Computed values

compound; symmetry; system; theory; smallest direct quasiparticle gap from G0W0 on top of r2SCAN [eV]; energy difference between the lowest direct and fundamental quasiparticle gaps (G₀W₀, r²SCAN starting point) [eV]
Bi2W3O12; P21/c; start: r²SCAN; G₀W₀@r2SCAN; 5.02; 0.06